| crystal | symmetry | case | method | remark | result | experimental value |
|---|---|---|---|---|---|---|
| In$_3$GaSe$_3$S | Pm, #6 | 2D slab, 2 layers thick | PBE+D3(BJ) | doubtful | hole mass (harmonic mean over directions) 2.450 m_e | - |
| InGaP$_2$ (indium gallium phosphide) | R$\bar{3}$m, #166 | - | PET-OMat-S (machine-learned potential) | - | volume 19.1 Å³/atom | - |
| chalcopyrite CuGaS2 | I-42d | (110) surface, 5.7 Å film | DFT-PBE | - | electron affinity 4.42 eV | - |
| CaNi$_2$O$_4$ (calcium nickel oxide) | I4$_1$/a, #88 | - | mBJ | - | largest spin moment on one atom 1.107 μB | - |
| TaW6 | C2/m | (001) surface, 14.0 Å film | DFT-PBEsol | - | surface energy 4.10 J/m2 | - |
| Sn$_2$CGe | R3m, #160 | neutral tin vacancy defect (3-fold site), 28-atom simulation cell, with respect to the elemental phases | RPBE | doubtful: it includes the strain energy of another functional's geometry | defect formation energy 1.78 eV | - |
| Cd$_3$ZnTe$_4$ (cadmium zinc telluride) | P$\bar{4}$3m, #215 | - | HSE06@PBE | - | calculated widest gap near the Fermi level 1.544 eV; calculated gap between filled and empty levels 1.544 eV | - |
| InAl$_2$Sb$_3$ (indium aluminum antimonide) | Imm2, #44 | (010) face, slab thickness = 20.2 Å | PBE+D3(BJ) | - | ionization energy 4.65 eV | - |
| CdZn5S3Se3 | P3m1 | - | DFT-PBEsol | - | elastic constant C13 41.91 GPa; elastic constant C33 129.5 GPa; elastic constant C44 22.75 GPa; Poisson's ratio (Hill average) 0.320 | - |
| Zn2Zr4NiPdIn2 | Amm2 | - | DFT-PBE | - | density of states within about 0.4 eV of the Fermi level 0.653 states/eV per atom | - |
| Ta2AsP | Imm2 | (010) surface, 3.4 Å film | DFT-PBEsol | - | ionization energy 4.88 eV | - |
| ZrSn$_3$S$_8$ (zirconium tin sulfide) | R$\bar{3}$m, #166 | - | PBE0@PBE | - | calculated widest gap near the Fermi level 2.275 eV; calculated gap between filled and empty levels 2.275 eV | - |
| vacancy-ordered double perovskite Rb$_2$WCl$_6$ | - | (111) face, slab thickness = 5.7 Å | DFT-PBEsol | - | mean distance to the nearest neighbour 2.582 Å; distance between the film's outermost nuclei 2.727 Å; shortest distance between two atoms 2.365 Å | - |
| IrMoO5 | Amm2 | (010) surface, 9.8 Å film | revPBE | - | calculated band gap 0.00 eV | - |
| Sn$_4$S$_7$Se | P1, #1 | neutral selenium-on-tin antisite defect (site 3 of 4), 24-atom simulation cell, with respect to the elemental phases | DFT-r2SCAN | doubtful: it includes the strain energy of another functional's geometry | defect formation energy 2.61 eV | - |
| In$_9$Al$_2$GaSe$_{12}$ (indium aluminum gallium selenide) | P31m, #157 | - | rev-vdW-DF2 | - | mean electron mass 0.09 m_e | - |
| GeBiSbTe4 | Pm | 2D form, 2-layer stack | DFT-r2SCAN | doubtful | electron affinity 5.26 eV | - |
| CuAu$_3$Ag$_2$Sn$_2$ intermetallic | Pn$\bar{3}$m, #224 | - | r2SCAN+rVV10 | doubtful: it includes the strain energy of another functional's geometry | energy of mixing from Cu2AgSn and Au2AgSn in the Fm-3m structure 30.57 meV/atom | - |
| LuGaAl2O6 | R3 | Sn substituting for Ga, 1 in 4 | SevenNet-l3i5 (machine-learned potential) | - | substitution energy 2.32 eV | - |
| CuPt-ordered In2AsSb | R3m | - | DFT-r2SCAN | - | lattice constant a 4.481 Å; lattice constant c 21.98 Å; density 5.558 g/cm³; mean distance to the nearest neighbour 2.697 Å; shortest distance between two atoms 2.646 Å | - |
| InGaS$_2$ (indium gallium sulfide) | R3m, #160 | tin on the gallium site, 1 of 7 replaced | PBE+D3(BJ) | - | lattice constant a 3.776 Å; lattice constant c 23.60 Å; mean distance from the doped site to its 4 nearest neighbours 2.691 Å; change in volume per atom 2.632 % | - |
| Re3MoO12 | P4/mmm | neutral O vacancy (site 4 of 4), 32-atom cell | DFT-r2SCAN | - | density of states within about 0.4 eV of the Fermi level 0.253 states/eV per atom | - |
| TiRuO$_4$ (titanium ruthenium oxide) | P$\bar{4}$2$_1$m, #113 | neutral titanium-on-ruthenium antisite defect, 24-atom simulation cell | DFT-r2SCAN | - | density of states within about 0.4 eV of the Fermi level 0.403 states/eV per atom | - |
| rhombohedral BiFeO$_3$ | R3c, #161 | - | DFT-PBE | not the ground state | spin polarisation near the Fermi level -51.70 %; largest spin moment on one atom 3.236 μB | ordered moment = 3.8 μB (for Fe, approximate) |